[EAM (force field)] orthorhombic PdCu4 (Immm) (remark: without LO-TO splitting): top optical phonon = 250 cm⁻¹
[DFT-r2SCAN] monoclinic IrHgTe4 (P2/m): theoretical band gap = 0.00 eV
[SevenNet-l3i5 (machine-learned potential)] orthorhombic Zr2Nb2CN3 (Imm2) (remark: without LO-TO splitting): top optical phonon = 519 cm⁻¹
[MACE-MPA-0 (machine-learned potential)] triclinic Ba2HfBiO6 (P-1), (010)-plane biaxial strain: -0.8%: volume = 15.9 Å³ per atom
[mBEEF] hexagonal Pd2Si (palladium silicide) (P-62m), (10-10)-plane biaxial strain: -1%: density of states within about 0.2 eV of the Fermi level = 0.197 states/eV per atom
[HSE06+D3] monoclinic ScSbSe3 (P21/m), (001)-plane biaxial strain: +0.8%: mean electron mass = 0.57 electron masses
[DFT-PBEsol] tetragonal Cu2CdSiSe4 (I-42m): volume = 21.9 Å³ per atom
[ωB97X] orthorhombic Cu3AgTiTe4 (I222): theoretical smallest direct gap = 5.804 eV